First-principles data

formula & space group & method & result \\
\hline
NpTlNaCl5 & C2/c, #15 & r2SCAN+rVV10 & electron density of states mass 15 m_e; effective density of conduction states at 300 K 1.5e+21 per cm³; distance to the next conduction band of its spin 0.00 eV; distance to the conduction bottom of the other spin 0.66 eV; hole mass 13 m_e; hole density of states mass 6.7 m_e \\
C5H9Br3O2 & P21/m & r2SCAN+rVV10 & electron density of states mass 2.6 m_e; effective density of conduction states at 300 K 1.1e+20 per cm³; distance to the next conduction band 0.00 eV; hole mass 3.7 m_e; hole density of states mass 4.9 m_e; effective density of valence states at 300 K 2.7e+20 per cm³ \\
BaAg2GeSe3S & Cm & r2SCAN+rVV10 & electron density of states mass 0.19 m_e; effective density of conduction states at 300 K 2.1e+18 per cm³; distance to the next conduction band 2.08 eV; hole mass 0.47 m_e; hole density of states mass 0.49 m_e; effective density of valence states at 300 K 8.5e+18 per cm³ \\
Li4Cu3FeO8 & R-3m & r2SCAN+U & electron density of states mass 4.9 m_e; effective density of conduction states at 300 K 2.7e+20 per cm³; distance to the next conduction band of its spin 0.06 eV; hole mass 3.2 m_e; hole density of states mass 6.6 m_e; effective density of valence states at 300 K 4.2e+20 per cm³ \\